First-principles data

| Compound | Symmetry | Case | Theory | Remark | Result |
|---|---|---|---|---|---|
| ordered CuGaSe1.5Te0.5 | C2, no. 5 | [100]–[010] shear strain: +1.2% | HSE06 | - | calculated band gap 1.3 eV |
| HfTa2CN2 | I4mm, no. 107 | - | HSE06 | - | density of states within about 0.2 eV of the Fermi level 0.226 states/eV per atom |
| TiNbAl2 | Fm-3m, no. 225 | - | WC+SOC | doubtful | density of states within about 0.2 eV of the Fermi level 1.002 states/eV per atom |
| TaPd4 | I4/m, no. 87 | - | PBEsol | without LO-TO splitting | top optical phonon 205 cm-1 |
| WC-type molybdenum mononitride | - | - | LDA+SOC | - | density of states within about 0.2 eV of the Fermi level 0.550 states/eV per atom; mean Fermi velocity 6.202 10⁵ m/s |
| BeZn2S2Te | P3m1, no. 156 | - | M06-HF | - | calculated smallest direct gap 6.576 eV |
| CsTlSe | P4/nmm, no. 129 | - | HSE06 | - | volume 39 Å³/atom |
| GaAl2PSb2 | P3m1, no. 156 | - | PBEsol | - | volume 26 Å³/atom |